Simulation summary

Formula & Symmetry & Method & Average Rh-site bond length (12 nearest neighbors) [Å] \\
\hline
Ir$_{2}$RhCu$_{21}$ & P2/m, #10 & DFT (r2SCAN) & 2.603 \\
RhCo$_{5}$ & C2/m, #12 & DFT (PBEsol) & 2.532 \\